First-principles data

With r2SCAN, we obtain for Ba$_{5}$Cu$_{2}$ (space group C2/c, no. 15) a density of states at the Fermi energy of 0.97 per eV per atom.

Calculations on Ti5Rh6Ga (space group Immm) with r2SCAN yield a density of states at the Fermi energy of 0.66 per eV per atom.

Calculations on Nb$_{3}$VO$_{8}$ (space group Cm, no. 8) with r2SCAN+U yield a density of states at the Fermi energy of 0.17 per eV per atom.

With r2SCAN, we obtain for TaNb$_{2}$W$_{2}$ (space group Cmcm, no. 63) a density of states at the Fermi energy of 0.87 per eV per atom.

Calculations on DyMn$_{6}$Sn$_{6}$ (space group P6/mmm, no. 191) with r2SCAN yield a density of states at the Fermi energy of 0.53 per eV per atom.

Calculations on Ca2ZnIn3 (space group Cm) with r2SCAN yield a density of states at the Fermi energy of 0.34 per eV per atom.

Calculations on BaPdCu$_{5}$P$_{2}$ (space group P4/mmm, no. 123) with r2SCAN yield a density of states at the Fermi energy of 0.36 per eV per atom.

With r2SCAN, we obtain for gamma2-Cr$_{5}$Al$_{8}$ a density of states at the Fermi energy of 0.28 per eV per atom.

Calculations on Ni2Pt5Cu2 (space group C2/m) with r2SCAN yield a density of states at the Fermi energy of 1.04 per eV per atom.

With r2SCAN, we obtain for Ba$_{2}$Sr$_{2}$Zn$_{3}$ (space group R$\bar{3}$m, no. 166) a density of states at the Fermi energy of 0.90 per eV per atom.

Calculations on NiRhAl$_{2}$ (space group P4/mmm, no. 123) with r2SCAN yield a density of states at the Fermi energy of 0.39 per eV per atom.

With r2SCAN, we obtain for Pd8Zn2Bi (space group C2/m) a density of states at the Fermi energy of 0.34 per eV per atom.

With r2SCAN, we obtain for Ho$_{2}$Co$_{3}$Ga$_{9}$ (space group Cmcm, no. 63) a density of states at the Fermi energy of 0.35 per eV per atom.

With r2SCAN, we obtain for Fe$_{3}$Se$_{8}$ (space group R$\bar{3}$, no. 148) a density of states at the Fermi energy of 0.35 per eV per atom.

Calculations on CaScAgAu (space group P4mm) with r2SCAN yield a density of states at the Fermi energy of 0.70 per eV per atom.

Calculations on La7Y (space group Fm-3m) with r2SCAN yield a density of states at the Fermi energy of 1.64 per eV per atom.

Calculations on VZn (space group P4/mmm) with r2SCAN yield a density of states at the Fermi energy of 0.49 per eV per atom.

Calculations on TaMo$_{2}$Cr (space group F$\bar{4}$3m, no. 216) with r2SCAN yield a density of states at the Fermi energy of 0.59 per eV per atom.

With r2SCAN, we obtain for Fe$_{3}$Pt$_{2}$ (space group Fdd2, no. 43) a density of states at the Fermi energy of 0.46 per eV per atom.

With r2SCAN, we obtain for SrMg$_{6}$Cu$_{2}$ (space group P4/mmm, no. 123) a density of states at the Fermi energy of 0.44 per eV per atom.

Calculations on Mg$_{5}$Ni$_{6}$Si (space group Immm, no. 71) with r2SCAN yield a density of states at the Fermi energy of 0.58 per eV per atom.

Calculations on SrCaF$_{5}$ (space group P4/mmm, no. 123) with r2SCAN yield a density of states at the Fermi energy of 0.13 per eV per atom.

With r2SCAN, we obtain for Sc2Re3Al (space group P63/mmc) a density of states at the Fermi energy of 0.62 per eV per atom.

Calculations on La$_{3}$MgIr$_{2}$ (space group Ibam, no. 72) with r2SCAN yield a density of states at the Fermi energy of 0.56 per eV per atom.